DFT results

Calculations on H2 adsorbed on a full inhibitor layer of butanethiol (bound by BuSH + OH* → C4H9S* + H2O; 4.1 per nm²) on Mo native oxide, modeled as a-MoO3 with 4.1 OH/nm² (cell footprint 1.46 nm²) with r2SCAN+rVV10 (remark: one patch of a glass that a learned potential made) yield a shortest distance from the molecule's H to the surface's S of 3.11 Å and a net Bader charge of the adsorbed molecule of 0.00 e.